Calculated properties

According to HSE12, the (110) surface of Ta4Ru5Zn (space group P4/mmm) (8.9 Å film) (remark: doubtful) has a density of states N(E) averaged over approximately E$_{F}$ ± 0.2 eV of 0.341 states/eV per atom.
According to HSE06+D3(BJ), a sheet of NbSn$_{2}$S$_{6}$ (space group #162) (2-layer slab) has a density of states N(E) averaged over approximately E$_{F}$ ± 0.2 eV of 0.160 states/eV per atom.
At the HISS level, Mn$_{2}$AlSi (1 0 0) (space group #139) (5.6 Å thick layer) shows a density of states N(E) averaged over approximately E$_{F}$ ± 0.2 eV of 0.211 states/eV per atom, a spin polarization P close to the Fermi level of -3.38 % and a largest single-site spin moment (m$_{max}$) of 4.053 μB.
According to r2SCAN, Ru$_{2}$IrCuAl$_{2}$ (1 0 1) (space group #123) (8.4 Å thick layer) has a density of states N(E) averaged over approximately E$_{F}$ ± 0.2 eV of 0.931 states/eV per atom.
At the PBEsol level, MgTi$_{2}$C (11$\bar{2}$0) (space group #166) (4.6 Å thick layer) shows a density of states N(E) averaged over approximately E$_{F}$ ± 0.2 eV of 1.180 states/eV per atom.
According to r2SCAN, CoCrP$_{2}$ (0 1 0) (space group #11) (7.7 Å thick layer) has a density of states N(E) averaged over approximately E$_{F}$ ± 0.2 eV of 0.557 states/eV per atom, a spin polarization P close to the Fermi level of 3.04 % and a largest single-site spin moment (m$_{max}$) of 2.205 μB.
According to HSE06, ScAlGe (space group #12) has a density of states N(E) averaged over approximately E$_{F}$ ± 0.2 eV of 0.303 states/eV per atom.
According to PBEsol, the (010) surface of Co2Pt2NiAl (space group C2/m) (7.4 Å film) has a density of states N(E) averaged over approximately E$_{F}$ ± 0.2 eV of 1.161 states/eV per atom, a spin polarization P close to the Fermi level of -57.50 % and a largest single-site spin moment (m$_{max}$) of 1.754 μB.
At the mBEEF level, TiTaNbRh (1 1 0) (space group #99) (9.0 Å thick layer) shows a density of states N(E) averaged over approximately E$_{F}$ ± 0.2 eV of 1.055 states/eV per atom.
According to PBEsol, V$_{7}$Ru (1 0 0) (space group #139) (8.4 Å thick layer) has a density of states N(E) averaged over approximately E$_{F}$ ± 0.2 eV of 1.134 states/eV per atom.
At the MS-B86bl level, InPd$_{4}$Sb$_{3}$ (0 1 0) (space group #44) (16.8 Å thick layer) shows a density of states N(E) averaged over approximately E$_{F}$ ± 0.2 eV of 0.557 states/eV per atom.
At the r2SCAN+rVV10 level, CoAu$_{2}$Zn$_{5}$ (1 0 0) (space group #139) (5.9 Å thick layer) shows a density of states N(E) averaged over approximately E$_{F}$ ± 0.2 eV of 0.382 states/eV per atom.
At the r2SCAN level, LiYbPb (11$\bar{2}$0) (space group #187) (7.3 Å thick layer) (remark: doubtful) shows a density of states N(E) averaged over approximately E$_{F}$ ± 0.2 eV of 4.180 states/eV per atom.
At the LDA level, Mg$_{2}$ZrRh (1 0 0) (space group #139) (10.7 Å thick layer) shows a density of states N(E) averaged over approximately E$_{F}$ ± 0.2 eV of 0.746 states/eV per atom.
According to r2SCAN, RuCo$_{5}$Al$_{6}$ (0 1 0) (space group #65) (18.1 Å thick layer) has a density of states N(E) averaged over approximately E$_{F}$ ± 0.2 eV of 0.397 states/eV per atom.
According to PBEsol, MgZrZn$_{2}$ (space group #225) has a density of states N(E) averaged over approximately E$_{F}$ ± 0.2 eV of 0.318 states/eV per atom and an average band velocity magnitude at E$_{F}$ of 5.452 10⁵ m/s.
At the BLYP level, a (010) film of Nb$_{3}$MoRu$_{2}$ (slab thickness ca. 13 Å, Miller indices {110} referred to the underlying cubic lattice) shows a density of states N(E) averaged over approximately E$_{F}$ ± 0.2 eV of 0.824 states/eV per atom.
At the HSE06 level, the (110) surface of Y5IrZn4 (space group P4/mmm) (9.9 Å film) shows a density of states N(E) averaged over approximately E$_{F}$ ± 0.2 eV of 0.624 states/eV per atom.
At the r2SCAN+rVV10 level, the (10-10) surface of Sc3Pd2Ni (space group P-3m1) (3.9 Å film) shows a density of states N(E) averaged over approximately E$_{F}$ ± 0.2 eV of 0.672 states/eV per atom.
According to vdW-DF-cx, a (100) film of Zr$_{2}$ZnIn (t$_{film}$ ≈ 11 Å, surface ∥ parent {110}_tet, Ga replacing the outermost In) has a density of states N(E) averaged over approximately E$_{F}$ ± 0.2 eV of 1.003 states/eV per atom.
According to PBEsol, TiRh$_{2}$ (0 1 0) (space group #65) (11.8 Å thick layer) has a density of states N(E) averaged over approximately E$_{F}$ ± 0.2 eV of 0.842 states/eV per atom.
According to HSE06, the (10-10) surface of BaMgCu2 (space group P63/mmc) (7.8 Å film) (remark: doubtful) has a density of states N(E) averaged over approximately E$_{F}$ ± 0.2 eV of 0.408 states/eV per atom.
According to PBEsol, FrAgF$_{5}$ (1 0 0) (space group #12) (4.4 Å thick layer) has a density of states N(E) averaged over approximately E$_{F}$ ± 0.2 eV of 0.079 states/eV per atom.
At the r2SCAN+SOC level, PdHg (0 0 1) (space group #198) (13.0 Å thick layer) shows a density of states N(E) averaged over approximately E$_{F}$ ± 0.2 eV of 0.288 states/eV per atom.
According to HSE06, Mg$_{3}$RhPt$_{2}$In$_{3}$ (10$\bar{1}$0) (space group #189) (20.0 Å thick layer) has a density of states N(E) averaged over approximately E$_{F}$ ± 0.2 eV of 0.369 states/eV per atom.
At the PBEsol level, EuFe2P2 (space group I4/mmm) shows a density of states N(E) averaged over approximately E$_{F}$ ± 0.2 eV of 0.872 states/eV per atom, a spin polarization P close to the Fermi level of 46.67 % and a largest single-site spin moment (m$_{max}$) of 6.637 μB.
According to HSE06+D3(BJ), a sheet of TaSn$_{2}$Se$_{6}$ (space group #12) (2-layer slab) has a density of states N(E) averaged over approximately E$_{F}$ ± 0.2 eV of 0.146 states/eV per atom.
At the r2SCAN level, Cu$_{3}$Sn (3 1 1) (space group #221) (10.3 Å thick layer) shows a density of states N(E) averaged over approximately E$_{F}$ ± 0.2 eV of 0.316 states/eV per atom.
At the r2SCAN level, Si$_{3}$C$_{2}$Ge (1 0 0) (space group #31) (4.7 Å thick layer) shows a density of states N(E) averaged over approximately E$_{F}$ ± 0.2 eV of 0.296 states/eV per atom.
According to HISS, IrPdCuGa (1 1 0) (space group #216) (8.4 Å thick layer) has a density of states N(E) averaged over approximately E$_{F}$ ± 0.2 eV of 0.290 states/eV per atom.
According to HSE06, Ta$_{2}$Mo$_{5}$ (0001) (space group #166) (12.8 Å thick layer) has a density of states N(E) averaged over approximately E$_{F}$ ± 0.2 eV of 0.445 states/eV per atom.
According to r2SCAN, Nb$_{3}$W$_{2}$Mo (1 1 0) (space group #99) (4.5 Å thick layer) has a density of states N(E) averaged over approximately E$_{F}$ ± 0.2 eV of 1.185 states/eV per atom.